GaAs, V_As–Ga_As pair, charge +2, spin 1/2, about Cs symmetry, nucleus: As with 4 Ga at 2.44 to 2.47 Å, 3.99 Å from the atom with the most spin, mean of 2 alike / r2SCAN on HSE06 geometries (remark: probably depends on the cell's size) / ⁷⁵As NQCC 16.4 MHz / Voronoi spin population of the atom 0.068 electrons